Computed values

Crystal; Method; Remark; Defect formation energy at the boundary minus that of the same defect in bulk IrAl [eV]
diffusion of the interstitial O along the Σ5 (310)[001] symmetric tilt grain boundary in CsCl-type IrAl; r2SCAN; not checked against measurements; -3.22